Calculated properties

Task: estimate the r2SCAN+D3(BJ) result for ordered YClI1.5Br0.5 (P1, No. 1) (on the lattice of Sc2Cl2I3Br).
Answer: mean distance to the nearest neighbour 2.772 Å and mean distance from the Y site to its 6 nearest neighbours 2.828 Å

Task: estimate the r2SCAN result for MgLa2ZrO (P4/mmm, No. 123).
Answer: volume 24.2 Å³/atom